DFT results

Formula & Symmetry & Case & Method & Remark & Result \\
\hline
LaBa₂SbO₆ & R-3 & -2% isotropic strain within the (0001) plane & DFT-r2SCAN & - & strain energy 8.236 meV/atom; average in-plane normal stress (+ tensile, − compressive) -3.989 GPa \\
ordered NiGe₀.₅Si₀.₅ & P2₁ & +1.2% isotropic strain within the (001) plane & DFT-PBEsol & - & distance from Si to its farthest first-shell neighbor 2.898 angstrom; strain component in the direction normal to (001) -1.648 % \\
In₃SbS₂Se₄ & Cm & - & PBE+D3(BJ) & - & ΔEf -0.48 eV per atom \\
In2Ga2P3As & R3m & +3% biaxial strain in the (0001) plane, other dimensions held & PET-OMat-S+D3(BJ) (machine-learned potential) & - & strain energy 19.24 meV/atom; average in-plane normal stress (+ tensile, − compressive) 4.122 GPa \\
Mo₂Ta & Fmmm & - & DFT-PBE & - & ΔEf -0.09 eV per atom \\
CaF2-type nickel disilicide & - & - & DFT-PBE & without LO-TO splitting & maximum zone-center phonon frequency (no LO-TO splitting) 317 cm⁻¹ \\
R8 germanium & R-3 & -0.75% isotropic strain within the (11-20) plane & Tersoff (force field) & doubtful: the reference from which the result counts may be unsound & strain energy 21.64 meV/atom \\
tetragonal lanthanum dicarbide & I4/mmm & - & DFT-PBEsol & - & wavenumber of the lowest-lying optical phonon at the Brillouin zone centre (negative if imaginary) 289.0 cm⁻¹ \\
B₂AlSb₃ & Imm2 & - & SevenNet-l3i5 (machine-learned potential) & - & K0 64 GPa \\
ordered Sc₀.₈₇₅In₀.₁₂₅N & Cmmm & - & PET-OMAD-S (machine-learned potential) & - & atomic volume 11.3 A^3/atom \\
α-lead(II) fluoride & Pnma & under biaxial strain of +3.6% in the (001) plane, other dimensions fixed & vdW-DF-cx & - & orientationally averaged effective hole mass (harmonic average) 2.012 mₑ; strain energy 13.70 meV/atom; average in-plane normal stress (+ tensile, − compressive) 3.443 GPa \\
Mn₂Rb₂Ge₂O₇ & P-31m & - & PBE+U & - & lattice parameter along the a axis 5.470 angstrom; c lattice constant 7.059 angstrom \\